Calculated properties

compound; symmetry; measured; theory; bulk modulus [GPa]
Ga2InNSb2; Imm2; -; DFT-PBEsol; 67
Al5Ir4Ti; P4/mmm; -; DFT-PBEsol; 198
Pd5PtCu2; I4/mmm; -; DFT-PBEsol; 206
BaNi; P6_3/mmc; -; DFT-PBEsol; 42
BaCdGaPd; R3m; -; DFT-HSE06; 45
BiCs2F6; P-3m1; -; DFT-PBEsol; 21
AlAs; P4_2/mnm; AlAs (zincblende, F-43m): bulk modulus 77 GPa; DFT-r2SCAN; 70
Be3CdS3Se; Pmm2; -; SevenNet-l3i5+D3(BJ) (machine-learned potential); 81
BiSe4Tl3; I4/mmm; -; PET-MAD-S 1.6 (machine-learned potential); 40
Ti2RuCu; Fm-3m; -; DFT-HSE06; 186
HfN2Ti2; Immm; -; DFT-PBEsol; 214
ordered Cs0.25Rb0.5K0.25H; P4/mmm; -; DFT-HSE06; 12
Hg3I3P; Pm; -; DFT-PBEsol; 17
Al7As6Sb; R3m; -; DFT-PBEsol; 69
N4I3BrCl4; P-1; -; HSE06+D3(BJ); 6
S2Se4TiZr2; P3m1; -; rVV10; 36
BaCaCs2Se4Zn; Cm; -; DFT-PBEsol; 18
RhW4; I4/m; -; DFT-PBEsol; 308
BaMgCu2; R3m; -; DFT-HSE06; 32
IrNiSi2; Pmm2; -; DFT-PBEsol; 221
BaO6SnTe; P-6c2; -; vdW-DF2; 78
GeZn2; Fm-3m; -; DFT (LDA); 80
Cu4Sc3Y; P4/mmm; -; DFT-PBEsol; 92
C2NZr3; I4/mmm; -; DFT-PBEsol; 249
CoRuY2Zn; Imm2; -; DFT-PBEsol; 108
AlAs6Ga2In3; P-4m2; -; PET-OMat-S (machine-learned potential); 53
KCuS; Pnma; -; DFT-HSE06; 17
ordered Ta2.5Nb0.5IrNi2; I4/mmm; -; DFT-PBEsol; 242
C6N6O3; P63/m; -; MACE-MPA-0+D3(BJ) (machine-learned potential); 16
Cs2H6IrK; Fm-3m; -; MACE-MPA-0 (machine-learned potential); 26
CaF2; Fm-3m; bulk modulus 84.5 GPa (adiabatic); DFT-r2SCAN; 91
IrNiPtTa; Pmmm; -; DFT-HSE06; 295